First-principles data

Crystal	Symmetry	Theory	Second-order elastic constant C11 [GPa]	Second-order elastic constant C12 [GPa]	Second-order elastic constant C13 [GPa]	Second-order elastic constant C22 [GPa]	Second-order elastic constant C23 [GPa]	Second-order elastic constant C33 [GPa]
monoclinic Sc8IrGa2	C2/m, monoclinic	r2SCAN meta-GGA	114	52.2	54.4	125	67.5	109